Calculated properties

r2SCAN run on Sr8AuIn2 (C2/m) finished: unscreened plasma frequency = 1.36 eV, root-mean-square Fermi velocity = 2.13 ×10⁵ m/s, λ × ρ_0 = 61.5 ×10⁻¹⁶ Ω m², ω_p,min = 1.10 eV, plasma frequency along the direction where it is highest = 1.68 eV, ρλ product along the best axis = 43.5 ×10⁻¹⁶ Ω m²
r2SCAN run on tetragonal CoY₂LaCa (P4/mmm, #123) finished: unscreened plasma frequency = 2.26 eV, root-mean-square Fermi velocity = 2.46 ×10⁵ m/s, λ × ρ_0 = 26.0 ×10⁻¹⁶ Ω m², ω_p,min = 2.12 eV, plasma frequency along the direction where it is highest = 2.33 eV, ρλ product along the best axis = 25.8 ×10⁻¹⁶ Ω m²
r2SCAN run on orthorhombic SnAl₂Ca₆ (Immm, #71) finished: unscreened plasma frequency = 1.96 eV, root-mean-square Fermi velocity = 3.27 ×10⁵ m/s, λ × ρ_0 = 52.3 ×10⁻¹⁶ Ω m², ω_p,min = 0.98 eV, plasma frequency along the direction where it is highest = 2.83 eV, ρλ product along the best axis = 35.0 ×10⁻¹⁶ Ω m²
r2SCAN run on tetragonal AuYBa (P4/nmm, #129) finished: unscreened plasma frequency = 2.17 eV, root-mean-square Fermi velocity = 2.43 ×10⁵ m/s, λ × ρ_0 = 27.1 ×10⁻¹⁶ Ω m², ω_p,min = 1.45 eV, plasma frequency along the direction where it is highest = 2.46 eV, ρλ product along the best axis = 21.5 ×10⁻¹⁶ Ω m²